First-principles data

Crystal & Space group & System & Method & Remark & Surface energy σ [J m-2] \\
\hline
ZrGa$_{3}$ & I4/mmm & (116) surface plane & r²SCAN & - & 0.95 \\
TaVO$_{5}$ & P2$_{1}$/c & (100) surface plane & r2SCAN+U+rVV10 & - & 0.82 \\
ordered Hg$_{0.25}$Zn$_{0.75}$O & Pmn2$_{1}$ & (210) surface plane & r²SCAN & - & 0.86 \\
Mg$_{2}$Ir & I4/mmm & (001) surface plane & r²SCAN & - & 0.61 \\
Nd$_{9}$Pt$_{26}$B$_{10}$ & I4/mmm & (001) surface plane & r²SCAN & - & 1.30 \\
sinoite (Si$_{2}$ON$_{2}$) & - & (221) surface plane & GGA-PBEsol & may be polar & 2.45 \\
In5Ga2AlAs8 & I-4m2 & (112) surface & r²SCAN & - & 0.61 \\
Sr$_{3}$NiCu$_{2}$ & Pnma & (010) surface plane, non-spin-polarized & r²SCAN & - & 0.63 \\